First-principles data

Compound	Case	Functional	Remark	Minimum Cl(molecule)–Mo(surface) distance [Å]	Shortest Mo(molecule)–Mo(surface) distance [Å]	Precursor Mo height relative to the top of the undisturbed layer (highest heavy atom) [Å]	q_Bader of the adsorbed molecule [e]
bare Mo(110)	MoCl5 adsorbed on a full inhibitor layer of acetone (bound by acetone → C3H5O* + ½ H2; 4.6 per nm²), less one molecule per cell,, 1.54 nm² cell	r2SCAN+rVV10	the inhibitors move aside, over an unknown barrier	2.44	2.62	-1.2	-1.80